First-principles data

sodium vanadium tungsten oxide NaVWO6 (Ima2, orthorhombic); r²SCAN; density 4.56 g/cm³; energy relative to competing phases 68 meV/atom; cohesive energy (E_coh) 5.77 eV/atom
Zr-Mo-Au compound Zr2MoAu (P4/mmm, tetragonal); r²SCAN; density 10.28 g/cm³; energy relative to competing phases 0 meV/atom; total DOS at the Fermi energy 0.78 per eV per atom
HfTiSe2S4 (Pm, monoclinic); r2SCAN+D4; density 5.15 g/cm³; energy relative to competing phases 57 meV/atom
BaGeI4 (P2/c, monoclinic); r2SCAN+rVV10; density 4.84 g/cm³; energy relative to competing phases 54 meV/atom; cohesive energy (E_coh) 3.16 eV/atom